DFT results

* a-SiO₂ terminated by OH at an areal density of 4.1 nm⁻², band of the antisymmetric deformation of CH3 bonded to C (2 modes per cell) at the reacting site after the step O-H* + Si(nPr)(OMe)3 → O-Si(nPr)(OMe)2* + MeOH, computational cell 1.5 nm² in area: rev-vdW-DF2 (remark: not checked against measurements; one small patch, and a learned potential made the glass; the product may have lower forms) IR intensity per cell with the field normal to the surface 3.4 km/mol
* Si(110) surface with all other sites capped by H, band of the antisymmetric Si-H stretch of SiH3 bonded to Si (one mode per cell) at the reacting site after the step Si2H6(g) → Si2H5* + H* (at two bonded surface atoms (bare Si and bare Si)), computational cell 1.3 nm² in area: r²SCAN+rVV10 (remark: not checked against measurements; this method's intensities are noisy on Si and Ge, and weak ones by twofold or more; the product may have lower forms) IR intensity per cell with the field normal to the surface 2.1 km/mol